DFT results

Within r2SCAN meta-GGA, orthorhombic Bi1 Cl1 O3 Se1 (space group Pnma) (300 K) is found to have a κ$_{L}$ ∥ a (within one 100 nm grain) of 0.89 W/m-K, a b-axis lattice thermal conductivity of a single 100 nm grain of 1.2 W/m-K and a lattice thermal conductivity κ$_{L}$ of an individual 100 nm crystallite along the c axis of 0.67 W/m-K.
triclinic F2 Nb1 S2 (space group P-1) was studied in r2SCAN+rVV10 and r2SCAN, where its strongest infrared line wavenumber equals 415 cm-1, its maximum IR mode intensity equals 736 km/mol, its IR intensity summed over all modes equals 1397 km/mol and its largest ω$_{LO}$ among the polar modes equals 594 cm-1.
tetragonal Ga6 Yb1 (space group P4/nbm) was studied in r2SCAN meta-GGA (remark: has imaginary modes), where its most negative phonon frequency equals -55 cm-1 and its maximum phonon frequency equals 278 cm-1.
suredaite (PbSnS$_{3}$) was studied in HSE06 + SOC, where its intrinsic electrical conductivity in the a direction divided by the relaxation time at 900 K equals 0.00062 ×10¹⁸ per Ω m s, its ratio of b-axis electrical conductivity to relaxation time at 900 K without doping equals 0.0011 ×10¹⁸ per Ω m s and its undoped electrical conductivity over relaxation time along the c axis at 900 K equals 0.00059 ×10¹⁸ per Ω m s.
Within r2SCAN meta-GGA, orthorhombic La1 N4 Sr2 Ta1 (space group Pmn2$_{1}$) (300 K) is found to have a lattice thermal conductivity κ$_{L}$ in the a direction of 7.3 W/m-K, a lattice thermal conductivity κ$_{l}$ in the b direction of 5.0 W/m-K and a c-axis lattice thermal conductivity of 9.2 W/m-K.
monoclinic Br3 Cs1 Ti1 (space group C2/m) (300 K) was studied in r2SCAN+U+rVV10, where its phonon frequency below which 50% of the heat is carried equals 51 cm-1 and its phonon frequency below which 90% of the heat is carried equals 207 cm-1.
Within r2SCAN+rVV10, tetragonal Br1 O1 Yb1 (space group P4/nmm) (remark: may be too low, without LO-TO splitting) is found to have a maximum phonon frequency of 615 cm-1.
SiSeS (space group Ima2) was studied in r2SCAN+rVV10, where its specific heat capacity at constant volume c$_{V}$ (T = 298 K) equals 0.455 J/(g K).
trigonal C1 N2 O2 Y2 (space group P-3m1) was studied in r2SCAN meta-GGA, where its u$_{rms}$,∥c(N, 298 K) equals 0.075 Å and its square root of the mean-square displacement (MSD) of N along an axis normal to c at 298 K equals 0.110 Å.
Within r2SCAN meta-GGA, monoclinic Pd1 Se2 (space group C2/c) (300 K) is found to have a median speed of the phonons responsible for heat conduction along the hardest heat-flow direction of 1.2 km/s and a median relaxation time τ of the heat carriers in the most thermally resistive direction of 23 ps.
Within r2SCAN + SOC, electrons in MgPSeS2 (space group C2/m) is found to have a Seebeck coefficient at 900 K and a carrier concentration of 1e+18 cm⁻³ of -697 μV K⁻¹, a Seebeck coefficient at 900 K and a carrier concentration of 1e+19 cm⁻³ of -499 μV K⁻¹, a Seebeck coefficient at 900 K and a carrier concentration of 1e+20 cm⁻³ of -303 μV K⁻¹ and a Seebeck coefficient at 900 K and a carrier concentration of 1e+21 cm⁻³ of -130 μV K⁻¹.
orthorhombic Mg1 Mn1 O3 (space group Pnma) (600 K) was studied in r2SCAN+U, where its phonon frequency below which 50% of the heat is carried equals 95 cm-1 and its phonon frequency below which 90% of the heat is carried equals 380 cm-1.
rutile NiF2 (space group P42/mnm) was studied in r2SCAN+U (remark: without LO-TO splitting), where its highest optical phonon frequency at Γ equals 537 cm-1.
Within r2SCAN meta-GGA, malayaite (CaSnSiO$_{5}$) is found to have a % change in a per 1% change in cell volume of 0.51, a percent change in lattice parameter b per 1% change in volume of 0.16 and a percent change in lattice parameter c per 1% change in volume of 0.43.
Within r2SCAN meta-GGA, Y2IrAl4Ge2 (space group I4/mmm) is found to have a T$_{c}$ assuming an effective Coulomb repulsion μ* of 0.10 of 0.00 K and a T$_{c}$ assuming an effective Coulomb repulsion μ* of 0.16 of 0.00 K.
tetragonal Cu1 Ge1 In1 S4 (space group I-4) (600 K) was studied in r2SCAN meta-GGA, where its κ$_{L}$ ∥ a (within one 100 nm grain) equals 1.7 W/m-K, its b-axis lattice thermal conductivity of a single 100 nm grain equals 1.7 W/m-K and its lattice thermal conductivity κ$_{L}$ of an individual 100 nm crystallite along the c axis equals 2.6 W/m-K.